First-principles data

| compound | space group | system | method | remark | result |
|---|---|---|---|---|---|
| rhombohedral LAO | - | defect pair of the H interstitial and the H interstitial (H<sub>i</sub>–H<sub>i</sub>), q = +2, point group C<sub>i</sub> | RPBE at r2SCAN's lattice | - | 2nd-shortest H-O bond distance at the defect site 0.987 Å; H···O distance from the other of the defect's two H atoms to the nearest acceptor it faces 1.827 Å; minimum H-O bond distance at the defect site 0.987 Å; H···O separation between one of the defect's two hydrogen atoms and the nearest acceptor it points towards 1.825 Å |
| HfO<sub>2</sub> (hafnia) | #29 | defect pair of the H interstitial and a Sr atom occupying a Hf lattice site (H<sub>i</sub>–Sr<sub>Hf</sub>), C1-symmetric defect with net charge -1 | RPBE at r2SCAN's lattice | the structure may be metastable in r2SCAN | H-O bond distance at the defect site 0.978 Å; d(H···O) from the defect H to the closest acceptor it faces 2.035 Å |
| anatase (titania) | - | defect pair of the H interstitial and an Y atom occupying a Ti lattice site (H<sub>i</sub>–Y<sub>Ti</sub>), charge state 0, C1 symmetry, close to Cs | RPBE at r2SCAN's lattice | - | H-O bond distance at the defect site 0.977 Å; d(H···O) from the defect H to the closest acceptor it faces 2.107 Å |
| ZrSiO4 | I41/amd | La on Zr's site next to interstitial H, charge 0, C1 symmetry | HSE06 at r2SCAN's lattice | - | bond length r(H–O) at the defect centre (96-site cell, one-point Brillouin-zone sampling) 0.991 Å; H···O distance from the defect's H to the nearest acceptor it faces (96-site supercell, single k-point) 1.848 Å |
| alpha-quartz germania | - | H interstitial (H<sub>i</sub>), C1-symmetric defect with net charge +1 | HSE06 at r2SCAN's lattice | - | H-O bond distance at the defect site 0.988 Å; d(H···O) from the defect H to the closest acceptor it faces 2.002 Å |